{"compound": "USe₂O₇", "space_group": "P1̄", "method": "r2SCAN+rVV10 shifted to the HSE06 gap", "refractive index n (λ → ∞)": 1.84, "high-frequency relative permittivity": 3.39, "RI at 589 nm": 1.88, "long-wavelength birefringence": 0.070, "birefringence Δn at 589 nm": 0.078, "V_d": 31}
{"compound": "Sc₂VRu₅B₂", "space_group": "P4/mbm", "method": "r²SCAN", "plasma frequency ω_p [eV]": 3.80, "v_F,rms [×10⁵ m/s]": 3.40, "ρλ [×10⁻¹⁶ Ω m²]": 12.9, "minimum plasma frequency [eV]": 2.65, "ħω_p (max) [eV]": 5.41, "resistivity scaling figure of merit ρλ for the best axis [×10⁻¹⁶ Ω m²]": 6.84}